Simulation summary

| formula | symmetry | method | result |
|---|---|---|---|
| monoclinic Sc$_{6}$Sb$_{2}$Te$_{3}$Se | C2/m, No. 12 | HSE | calculated band gap with SOC 0.00 eV |
| K4V2O5Se2 | C2/m | r2SCAN shifted to the HSE06 gap | refractive index at 589 nm nearly normal to the ab plane 1.93; refractive index for 589 nm light polarised parallel to the b-axis 1.98; 589 nm refractive index along an indicatrix axis inclined at 5° to a 2.54 |